Calculated properties

β-silicon nitride, -0.75% biaxial strain in the (0001) plane by PET-MAD-S 1.6 (machine-learned potential) -> total energy per atom referenced to zero strain 1.986 meV atom⁻¹, ⟨σ∥⟩ (tension positive) -4.117 GPa
cubic Fe5 Mo3 in Im-3m, +1.2% biaxial strain in the (111) plane by SevenNet-l3i5 (machine-learned potential) -> total energy per atom referenced to zero strain 4.728 meV atom⁻¹, ⟨σ∥⟩ (tension positive) 4.934 GPa
monoclinic Au3 K1 S2 in C2/m by PBE+D3 (remark: doubtful) -> direction-averaged hole mass mh (harmonic mean) 1.899 m_0
rhombohedral Be2 Cd3 S5 in R3m by PET-OMat-S (machine-learned potential) -> K0 60 GPa